DFT results

ZnGeTe2 (P3m1) by a fit to the RPA's screening (on r²SCAN's bands) => inverse range of the screening 1.17 Å⁻¹
Pb3MgS4 (R-3m) by a fit to the RPA's screening (on r²SCAN's bands) => inverse range of the screening 1.21 Å⁻¹
LiCaYMgS4 (P2/m) by a fit to the RPA's screening (on r²SCAN's bands) => inverse range of the screening 1.28 Å⁻¹
RbHgI3 (P4/mmm) by a fit to the RPA's screening (on r²SCAN's bands) => inverse range of the screening 1.13 Å⁻¹
NaAg3Hg2Ge2S8 (P-4) by a fit to the RPA's screening (on r²SCAN's bands) => inverse range of the screening 1.22 Å⁻¹
BaY2Te4 (Pnma) by a fit to the RPA's screening (on r²SCAN's bands) => inverse range of the screening 1.18 Å⁻¹
LiSrCaMg2AlN4 (P2/m) by a fit to the RPA's screening (on r²SCAN's bands) => inverse range of the screening 1.31 Å⁻¹
sodium lanthanum titanate (Pmc21) by a fit to the RPA's screening (on r²SCAN's bands) => inverse range of the screening 1.40 Å⁻¹
Ge2Si17 (R3) by a fit to the RPA's screening (on r²SCAN's bands) => inverse range of the screening 1.21 Å⁻¹
BaSrCaH2S2 (I4mm) by a fit to the RPA's screening (on r²SCAN's bands) => inverse range of the screening 1.22 Å⁻¹
yttrium cyanamide (C2/m) by a fit to the RPA's screening (on r²SCAN's bands) => inverse range of the screening 1.38 Å⁻¹
HgGeSiO5 (C2/c) by a fit to the RPA's screening (on r²SCAN's bands) => inverse range of the screening 1.44 Å⁻¹
AlTaN2 (P63/mmc) by a fit to the RPA's screening (on r²SCAN's bands) => inverse range of the screening 1.51 Å⁻¹
CsCdAs (P4/nmm) by a fit to the RPA's screening (on r²SCAN's bands) => inverse range of the screening 1.17 Å⁻¹
CsAg2I3 (P21) by a fit to the RPA's screening (on r²SCAN's bands) => inverse range of the screening 1.20 Å⁻¹
ZnTe2 (P-421m) by a fit to the RPA's screening (on r²SCAN's bands) => inverse range of the screening 1.16 Å⁻¹
magnesium telluride (P-3m1) by a fit to the RPA's screening (on r²SCAN's bands) => inverse range of the screening 1.10 Å⁻¹
ordered Ba0.5Sr0.5O (R-3m) by a fit to the RPA's screening (on r²SCAN's bands) => inverse range of the screening 1.36 Å⁻¹
(As2H4)(H2S)6(As4S4)4 (P-1) by a fit to the RPA's screening (on r²SCAN's bands) => inverse range of the screening 1.19 Å⁻¹
NaBa4Lu3H6O6 (R-3) by a fit to the RPA's screening (on r²SCAN's bands) => inverse range of the screening 1.31 Å⁻¹
olivine-type Ca2SiSe4 by a fit to the RPA's screening (on r²SCAN's bands) => inverse range of the screening 1.18 Å⁻¹
NaBTeO5 (C2/c) by a fit to the RPA's screening (on r²SCAN's bands) => inverse range of the screening 1.43 Å⁻¹
LiCa2YMg2S6 (C2/m) by a fit to the RPA's screening (on r²SCAN's bands) => inverse range of the screening 1.28 Å⁻¹
Li3Al3SbAsTe2Br2 (Pmm2) by a fit to the RPA's screening (on r²SCAN's bands) => inverse range of the screening 1.12 Å⁻¹
AcVO4 (I41/amd) by a fit to the RPA's screening (on r²SCAN's bands) => inverse range of the screening 1.35 Å⁻¹
Pb3ZrTi2O12 (P2/c) by a fit to the RPA's screening (on r²SCAN's bands) => inverse range of the screening 1.39 Å⁻¹
In2GeTe6 (C2/c) by a fit to the RPA's screening (on r²SCAN's bands) => inverse range of the screening 1.09 Å⁻¹
Sr3V2O8 (R-3m) by a fit to the RPA's screening (on r²SCAN's bands) => inverse range of the screening 1.41 Å⁻¹
Zn3BeO4 (I-42m) by a fit to the RPA's screening (on r²SCAN's bands) => inverse range of the screening 1.45 Å⁻¹
selenious anhydride (Pmc21) by a fit to the RPA's screening (on r²SCAN's bands) => inverse range of the screening 1.32 Å⁻¹
ordered Cd0.25Zn0.75Te (I-42m) by a fit to the RPA's screening (on r²SCAN's bands) => inverse range of the screening 1.16 Å⁻¹
ZnGa2SiAs4 (I-42m) by a fit to the RPA's screening (on r²SCAN's bands) => inverse range of the screening 1.21 Å⁻¹